Simulation summary

OFR2 predicts that Pt1 Si2 Ti2 in P4/mbm, #127 has a mean density of states in a window of roughly ±0.4 eV centred on E_F of 0.598 states/eV per atom.
LDA gives Co1 H6 Li1 Na2 in P-3m1, #164 (remark: doubtful: it includes the strain energy of another functional's geometry) a formation energy from the elements of -0.5 eV per atom.
HSE06 predicts that Cu1 La1 Zr1 (001) in Cmcm, #63 (film thickness 4.9 Å) has a work function φ of 3.1 eV.
PBEsol gives a neutral vacant Ge site (Va_Ge) (site 1 of 2) in C3 Ge2 Sn5 in P3m1, #156 (30-atom simulation cell, with respect to the elemental phases) an E_f of -1.2 eV.